* Hf3 Pt2 S1 Se9 (space group P3m1, no. 156), uniaxial [1-100] strain of -0.5%: r2SCAN+rVV10 lattice parameter along the a axis 3.706 Å, length of lattice vector c 29.61 Å, crystal density 7.842 g/cm3, average nearest-neighbor distance 2.584 Å, minimum first-shell distance around Hf 2.546 Å, maximum first-shell bond length around hafnium 2.675 Å
* ScIn3GaN5 (space group R3m): HSE06 lattice parameter along the a axis 3.443 Å, length of lattice vector c 42.14 Å, crystal density 6.094 g/cm3, average nearest-neighbor distance 2.072 Å, minimum first-shell distance around In 2.131 Å, maximum first-shell bond length around indium 2.172 Å
* LaYO3 (lanthanum yttrium oxide) (space group P3m1, no. 156), -0.75% (0001) biaxial strain: r2SCAN lattice parameter along the a axis 3.772 Å, length of lattice vector c 6.042 Å, crystal density 6.151 g/cm3, average nearest-neighbor distance 2.325 Å, minimum first-shell distance around O 2.226 Å, maximum first-shell bond length around oxygen 3.129 Å
* Al1 Cs1 F6 Zn1 (space group P312, no. 149): r2SCAN lattice parameter along the a axis 5.190 Å, length of lattice vector c 6.506 Å, crystal density 3.712 g/cm3, average nearest-neighbor distance 1.971 Å
* Zr4CN3 (space group P2/m): r2SCAN lattice parameter along the a axis 5.520 Å, unit cell dimension b 3.212 Å, length of lattice vector c 5.554 Å, crystal density 7.062 g/cm3, average nearest-neighbor distance 2.301 Å, β (conventional cell) 90.09 deg
* As6 Ge3 Mg1 Zn2 (space group C2, no. 5): r2SCAN lattice parameter along the a axis 12.91 Å, unit cell dimension b 5.662 Å, length of lattice vector c 8.104 Å, crystal density 4.899 g/cm3, average nearest-neighbor distance 2.450 Å, β (conventional cell) 109.7 deg
* SO2 (sulphur dioxide) (space group P21, no. 4), at p = 1.5 GPa: HSE06+D3 lattice parameter along the a axis 3.882 Å, unit cell dimension b 4.258 Å, length of lattice vector c 6.206 Å, crystal density 2.122 g/cm3, average nearest-neighbor distance 1.423 Å, minimum first-shell distance around O 1.423 Å; vs lab value: SO2 (phase not stated) at ambient pressure: density 1.9 g/cm³
* Cs4 P2 Zn1 (space group R-3m, no. 166): r2SCAN lattice parameter along the a axis 6.175 Å, length of lattice vector c 27.47 Å, crystal density 3.619 g/cm3, average nearest-neighbor distance 3.012 Å, minimum first-shell distance around Cs 3.534 Å, maximum first-shell bond length around cesium 3.770 Å